DFT results

Task: estimate the r2SCAN molecular dynamics result for one impact of a neutral 50 eV Ar atom on (2×1)-reconstructed silicon (100) surface with one hydrogen atom bonded to each dimer atom (normal incidence, aimed at a point 0.1 Å from the middle of the widest gap between the top atoms, trajectory passing 1.91 Å from a Si atom 1.2 Å below the top and 0.15 Å from a Si atom 2.5 Å below the top, slab at 0 K, depth measured down from the host's highest atom, negative above it) (remark: one trajectory, not a mean).
Answer: distance from the projectile to its nearest atom (at 0.8 fs) 3.03 Å, distance from the projectile to its nearest atom (at 5 fs) 2.80 Å, distance from the projectile to its nearest atom (at 9.2 fs) 2.73 Å, distance from the projectile to its nearest atom (at 13.4 fs) 2.80 Å, distance from the projectile to its nearest atom (at 17.6 fs) 2.38 Å and distance from the projectile to its nearest atom (at 22 fs) 1.99 Å

Q: What does r2SCAN molecular dynamics give for one impact of a neutral 25 eV Ar atom on F- and NH-bearing β-Si$_{3}$N$_{4}$(0001) (6.0 and 6.0 per nm² respectively) (normal incidence, aimed 0.1 Å from the highest Si atom, on a line passing 0.93 Å from an F 1.1 Å above the top and 0.10 Å from an Si 0.1 Å below the top, slab at 0 K, depths below the host's highest atom, negative above it) (remark: one trajectory, not a mean)?
A: The distance from the projectile to its nearest atom (at 1.2 fs) is 3.22 Å, the distance from the projectile to its nearest atom (at 7.1 fs) is 2.61 Å, the distance from the projectile to its nearest atom (at 13.1 fs) is 2.04 Å, the distance from the projectile to its nearest atom (at 19.5 fs) is 1.68 Å, the distance from the projectile to its nearest atom (at 21 fs) is 1.68 Å and the distance from the projectile to its nearest atom (at 28.2 fs) is 1.94 Å.

Q: What does r2SCAN molecular dynamics give for one impact of a neutral 50 eV Ar atom on bare MgO(100) (incident along the normal, aimed at a point 0.1 Å from the middle of the widest gap between the top atoms, on a line that passes 1.40 Å from O at the top and 1.45 Å from Mg at the top, slab at 0 K, depths below the host's highest atom, negative above it) (remark: one trajectory, not a mean)?
A: The distance from the projectile to its nearest atom (at 0.8 fs) is 4.02 Å, the distance from the projectile to its nearest atom (at 5 fs) is 3.42 Å, the distance from the projectile to its nearest atom (at 9.2 fs) is 2.84 Å, the distance from the projectile to its nearest atom (at 13.4 fs) is 2.31 Å, the distance from the projectile to its nearest atom (at 17.8 fs) is 1.88 Å and the distance from the projectile to its nearest atom (at 21.8 fs) is 1.69 Å.

Q: What does r2SCAN molecular dynamics give for one impact of a neutral 25 eV Ar atom on bare monoclinic HfO2(-111) (incident at 75° from the normal, on a line that passes 1.67 Å from Hf 0.9 Å below the top and 1.94 Å from O 0.4 Å below the top, slab at 0 K, depths below the host's highest atom, negative above it) (remark: one trajectory, not a mean)?
A: The distance from the projectile to its nearest atom (at 170.4 fs) is 4.04 Å.

Task: estimate the r2SCAN molecular dynamics result for one impact of a neutral 15 eV Ar atom on amorphous SiO$_{2}$ with 4.1 Si-CH$_{3}$ per nm² (incident along the surface normal, path 0.98 Å from H at 1.2 Å above the top and 1.54 Å from H at 1.4 Å above the top, substrate at 0 K, depths relative to the highest host atom, positive downward) (remark: one trajectory, not a mean; a learned potential made the glass).
Answer: distance from the projectile to its nearest atom (at 1.3 fs) 2.97 Å, distance from the projectile to its nearest atom (at 8.8 fs) 2.39 Å, distance from the projectile to its nearest atom (at 16.3 fs) 1.98 Å, distance from the projectile to its nearest atom (at 25.3 fs) 1.97 Å, distance from the projectile to its nearest atom (at 31.3 fs) 1.98 Å and distance from the projectile to its nearest atom (at 35.8 fs) 1.89 Å